{"compound": "Tl₂GeF₆", "space_group": "Fm-3m", "method": "HSE06", "calculated smallest valence-to-conduction band gap at the same k-point [eV]": 6.016}
{"compound": "nickel selenide Ni₂Se₃", "space_group": "R-3c", "system": "neutral vacancy on the nickel sublattice, Ni-rich environment, 30 atoms per supercell", "method": "optB86b-vdW", "remark": "doubtful: it includes the strain energy of another functional's geometry", "formation enthalpy [eV]": 1.14}
{"compound": "nickel tin oxide NiSnO₃", "space_group": "R-3", "method": "PBEsol", "maximum site-projected spin moment [μ_B]": 1.549}
{"compound": "Pd-Al compound PdAl₂", "space_group": "Fm-3m", "system": "lead substituting for aluminum, dopant: Pb, 12.5%", "method": "r²SCAN-L", "remark": "doubtful", "N(E) within ~0.4 eV of E_F [states/eV per atom]": 0.393}